Diffusion of interstitial Cu in hexagonal Ti2AlC (#194) was studied in r²SCAN (remark: not checked against measurements), where its migration barrier (within the (001) plane) equals 0.64 eV, its upper bound on the migration barrier (in all three dimensions) equals 6.74 eV and its solution energy at the highest saddle (against bulk Cu) equals 0.90 eV.
The reaction MoCl5 → MoCl4* + Cl* at a full inhibitor layer of tris(dimethylamino)(methyl)silane (bound by SiMe(NMe2)3 → SiC5H15N2* + C2H6N*; 1.3 per nm²), less one molecule per cell, on clean W(110) (10 Pa gas pressure, 1.48 nm² cell) was studied in transition-state theory on rev-vdW-DF2//r2SCAN+rVV10 (remark: not checked against measurements; other bonds change too; the product can fall back, so it assumes a further step that takes 1 s; with estimated vibrations), where its log10 of the net rate per site in s⁻¹, ignoring competing reactions (250 °C) equals 2.1, its log10 of the net rate per site in s⁻¹, ignoring competing reactions (400 °C) equals 1.8 and its log10 of the net rate per site in s⁻¹, ignoring competing reactions (550 °C) equals 1.7.
the Br + Ir system (two neutral atoms in free space) (lowest electronic state found, relative to the separated-atom limit) was studied in scalar-relativistic CCSD(T) (remark: not checked against measurements; lacks spin-orbit coupling, which matters here), where its interaction energy (1.1 Å apart) equals 135.0 eV, its interaction energy (1.2 Å apart) equals 83.68 eV, its interaction energy (1.3 Å apart) equals 51.61 eV, its interaction energy (1.4 Å apart) equals 31.27 eV, its interaction energy (1.5 Å apart) equals 18.25 eV and its interaction energy (1.6 Å apart) equals 9.912 eV.
Within HSE06, an O-site vacancy in hexagonal lanthana (at the O site with 4 La neighbors (average distance 2.39 Å), spin moment 0 μB in the +2 charge state and 1 μB in the +1 charge state, with the +1 charge state in a metastable structure) (remark: from an extrapolated curve; such barriers missed their lab check, and real ones can be far lower) is found to have a classical capture barrier from the configuration-coordinate curves (electron capture at charge +2) of 0.02 eV.